With r2SCAN meta-GGA, we obtain for ordered Mo0.5W0.5Ge2 (space group Cmmm, No. 65) (at a pressure of 12 GPa) a lattice constant a of 4.606 Å, a lattice constant b of 8.040 Å, a lattice constant c of 4.607 Å, a density of 11.10 g/cm³, a mean distance to the nearest neighbour of 2.632 Å and a shortest distance from W to its first shell of neighbours of 2.649 Å.